| formula | symmetry | theory | average distance d_avg from As to the 8 nearest atoms [Å] |
|---|---|---|---|
| Bi2Zn3Sr3Na3As | Imm2, no. 44 | r²SCAN | 3.189 |